B substituted for one Ta atom 3.7 Å beneath the N-terminated (101̄1) surface of ε-TaN, B relaxes off the site
functional: rev-vdW-DF2
remark: this method missed its lab check on pure metals
ΔE for host + BH₃(g) → host with B in place of one Ta + 3/2 H₂(g) + Ta(s): 3.56 eV

monoclinic HfO₂ (space group P2₁/c, monoclinic), defect pair of a Ti dopant on a Hf site and a N interstitial defect (Ti_Hf–Nᵢ), charge +3, C1 symmetry, local vibrational mode: the highest of 2
functional: r2SCAN
remark: its lab check passed, but had no case like this; the structure may be metastable in r2SCAN
vibrational frequency in the harmonic approximation: 994 cm-1
harmonic wavenumber for a supercell of 96 lattice sites: 996 cm-1
harmonic vibrational frequency with the defect's ¹⁴N replaced by ¹⁵N: 971 cm-1

decomposition of surface-bound Ru(CO)₅ to surface-bound Ru(CO)₄ and CO on aluminum-terminated RuAl(100)
functional: optB88-vdW//rev-vdW-DF2
remark: the same calculation in rev-vdW-DF2 missed its lab check
E_TS − E_IS, with the adsorbed reactant as initial state: 0.13 eV
transition-state energy relative to the gas-phase reactant: -2.03 eV

CH₃CH on the silicon-terminated IrSi(011) surface, Miller index referred to axes b < a < c
functional: rev-vdW-DF2
total net Bader charge summed over the adsorbate atoms: -0.72 e
work function shift on adsorption at 1 adsorbate per 1.57 nm²: -0.18 eV
highest unscaled harmonic adsorbate frequency ω_max: 2981 cm-1

TS2 of Si-N scission by H₃PO₄(aq) (silicon nitride modeled as the cluster Si(NH₂)(OH)₂-NH₂), 3 further explicit waters, etchant at 1 mol/L, associative path; at this point: 2 H transfers
functional: ωB97M-V/SMD//B3LYP-D4
Si-N WBO (bond to leaving group): 0.43
q_IAO(central Si): 1.84 e
IAO partial charge of the leaving nitrogen atom: -0.77 e

a-SiO₂ (4.1 OH/nm²), surface O atom (bonded to Si, and to Al of the adsorbate; 0.6 Å below the adsorbate-free surface's top heavy atom; one of 2 alike) beside the adsorbed product of the step O-H* + O-AlMeCl* → (O)2AlCl* + CH4 (earlier: AlMe2Cl monomer binds at O-H and loses Me as CH4), coverage 0.69 per nm²
functional: HSE06 ΔSCF on r2SCAN+rVV10 geometries
remark: its lab check passed, but had no case like this; one small patch, and a learned potential made the glass; the surface is metastable, as it has a lower form; the product may have lower forms
binding energy E_b of the oxygen 1s level with respect to the vacuum level of the surface without adsorbates (calibrated to one measured line): 537.09 eV
XPS chemical shift of O 1s from the substrate component: -1.08 eV

SiHCl3 adsorbed on AlN(0001), with NH2 on three in four of the top Al atoms and NH3 on the rest, coverage 1.00 per nm², intact
functional: r2SCAN+rVV10
remark: not checked against measurements; the slab has an unscreened polarization field
binding energy to the surface (negative if bound): -0.39 eV

amorphous InGaZnO4 of low density (4.75 g/cm³), Zn atom (bonded to 4 O at 1.89 to 1.96 Å), defect-free, quenched sample 5
functional: HSE06 on r2SCAN geometries
remark: such values missed their lab check; a learned potential made the glass
⁶⁷Zn quadrupole coupling constant (C_Q): 10.3 MHz

reaction Ru(dmbd)(CO)3* → Ru(CO)3* + dmbd* on Ru(0001) precovered with 7.5 O per nm², 1.59 nm² cell, dmbd: 2,3-dimethylbutadiene
functional: optB88-vdW//rev-vdW-DF2
remark: the same calculation in rev-vdW-DF2 missed its lab check on clean surfaces' barriers; an adsorbed state may be short-lived; a lower path may have been missed; only an estimate, as no saddle converged
E_TS − E_IS, with the adsorbed reactant as initial state: 1.51 eV

vapor-phase conversion of ScCl₃ to Sc(CH₃CH(CH₃)O)Cl₂ by protonolysis with CH₃CH(CH₃)OH (byproduct HCl)
functional: ωB97X-D3(BJ)
distance between the newly bonded Sc and O atoms in the first product: 1.82 Å
Mayer bond order (MBO) of the newly formed Sc–O bond in the first product: 1.05
first product's Hirshfeld charge on scandium: 0.72 e
new H–Cl bond length in the second product: 1.28 Å
Mayer bond order between the newly bonded H and Cl atoms in the second product: 0.99

gas-phase dissociation AlH2(NEtMe) → AlH(NEtMe) + H
functional: PBE0-D3(BJ)//ωB97X-D3(BJ)
remark: not checked against measurements
BDE at 0 K: 3.42 eV

the reaction SiI3OCH(CH3)2* → SiI2OCH(CH3)2* + I* on Si-terminated C49-TiSi2(021) (axes a < c < b)
functional: optB88-vdW//rev-vdW-DF2
remark: the same calculation in rev-vdW-DF2 missed its lab check
E_TS − E_IS, with the adsorbed reactant as initial state: 0.02 eV
transition-state energy relative to the gas-phase reactant: -0.90 eV

an isolated pair of neutral Cu and Hf atoms, lowest electronic state found, positive if the Hf end is positive
functional: scalar-relativistic r2SCAN
dipole moment at R = 1.4 Å: 3.71 D
dipole moment at R = 1.5 Å: 2.38 D
dipole moment at R = 1.6 Å: 2.35 D
dipole moment at R = 1.8 Å: 2.00 D
dipole moment at R = 2 Å: 1.40 D
dipole moment at R = 2.2 Å: 1.20 D

monoclinic (P21/c) HfO2 with La on 12.5% of the cation sites and compensating vacancies on 3.12% of the O sites, with the dopants clustered on neighbouring sites, stress-free, Hf28La4O62 cell
functional: r2SCAN+rVV10
Born effective charge Z* of La (average): 4.25 e
Born effective charge Z* of Hf (average): 5.10 e
Born effective charge Z* of O (average): -2.58 e

aqueous-phase Si–H scission by OH⁻ in the SiH(SiH₃)₂-H cluster model of Si, 2 further explicit waters, etchant at 1 mol/L, associative path
functional: ωB97M-V/C-PCM//B3LYP-D4
remark: this method missed its lab check; the change with temperature is unreliable; rough, as its top isn't a saddle
log10 of the Eyring rate constant per bond (s⁻¹) at 80 °C and 1 M etchant: 4.1

EtNH2 adsorbed on β-Si3N4(0001) with 6.0 NH2 and 6.0 NH per nm², coverage 0.67 per nm², intact
functional: r2SCAN+rVV10
shortest non-bonded adsorbate H to surface N distance: 2.46 Å

CH₃Cl* dissociation to CH₃* + Cl* over the Ru/Si-terminated CsCl-type RuSi(110) slab
functional: r2SCAN+rVV10//rev-vdW-DF2
remark: the same calculation in rev-vdW-DF2 missed its lab check
E_TS − E_IS, with the adsorbed reactant as initial state: 1.21 eV
transition-state energy relative to the gas-phase reactant: 0.63 eV

iridium adatom on the (100) face of fcc iridium, ideal cut
functional: r2SCAN + transition-state theory with r2SCAN vibrations
remark: this method missed its lab check; uses lower magnetic states in which it wasn't relaxed
log10 of the defect diffusion coefficient in cm²/s at 300 °C: -7.3
log₁₀(δD_s / cm³ s⁻¹) at 100 °C: -26.4
log₁₀(δD_s / cm³ s⁻¹) at 300 °C: -20.6
log₁₀(δD_s / cm³ s⁻¹) at 400 °C: -19.0

gas-phase reaction NbBr3 → NbBr2 + Br
functional: a collision-limit estimate on PBE0-D3(BJ)
remark: not checked against measurements
log10 of an upper bound on the high-pressure rate constant in s⁻¹ at 200 °C: -23.1
log10 of an upper bound on the high-pressure rate constant in s⁻¹ at 300 °C: -16.2
log10 of an upper bound on the high-pressure rate constant in s⁻¹ at 400 °C: -11.4

amorphous In-Ga-O with In:Ga = 3:1, O atom (bonded to 1 In and 2 Ga; 3.42 Å from the defect) at interstitial H (charge +1; as a hydroxyl; nearest metals In at 2.7 Å, In at 2.8 Å, In at 2.8 Å, Ga at 3.0 Å and In at 3.2 Å)
functional: r2SCAN
remark: not checked against measurements; a learned potential made the glass; includes a lasting rearrangement of the glass; without the cell's charged background, about 0.2 eV higher per unit of positive charge; with the core hole its sign may differ
O 1s BE shift (initial state only) vs. mean O BE of the defect-free film: 0.22 eV
O 1s binding energy shift without final-state effects, relative to the same atom in the absence of the defect: 0.04 eV

Ru self-diffusion along the coincidence interface of Ru(0001) with N-terminated wurtzite AlN(000-1), matched at 4:3 surface cells, rotated by 30°, AlN strained by 0.5% and 0.5%
functional: PBEsol
remark: the same calculation in r2SCAN missed its lab check; an idealized interface
activation energy for diffusion along [21̄1̄0] (including any defect formation energy): 3.17 eV
activation energy for diffusion along [011̄0] (including any defect formation energy): 3.17 eV
minimum activation energy over directions, referenced to bulk diffusion: -2.40 eV

gas-phase dissociative electron attachment e⁻ + SiHMe2Cl → SiMe2Cl⁻ + H
functional: r2SCAN-D4//ωB97X-D3(BJ)
remark: not checked against measurements
thermochemical threshold E_th(0 K): 2.46 eV

clean (110) surface of molybdenum, reaction MoCl5 → MoCl4* + Cl* at a full inhibitor layer of bis(dimethylamino)dimethylsilane (bound by SiMe2(NMe2)2 → SiC6H17N2* + ½ H2; 2.0 per nm²), 1.54 nm² cell
functional: optB88-vdW//r2SCAN+rVV10
remark: not checked against measurements; from a constrained structure, not a true saddle; the inhibitors move aside, over an unknown barrier
transition-state energy relative to the separated reactants: -5.07 eV

gaseous MoI4, name: molybdenum tetraiodide
functional: ωB97M-V//ωB97X-D3(BJ)
remark: not checked against measurements; probably a little low, as the bonds to iodine come out too short
vertical EA: 2.66 eV